First-principles data

compound  system  method  remark  ¹⁷O NMR quadrupolar coupling parameter C_Q [MHz]
non-crystalline InGaZnO4 formed by cooling at 3 kelvin per picosecond  O atom (bonded to 1 In, 1 Ga and 2 Zn; 2.75 Å from the defect) at interstitial H (charge +1; as a hydroxyl; nearest metals Ga at 2.3 Å, Ga at 2.7 Å, In at 2.8 Å, Zn at 2.9 Å and In at 3.0 Å)  LAK on r2SCAN geometries  such values missed their lab check; a learned potential made the glass; includes a lasting rearrangement of the glass  3.47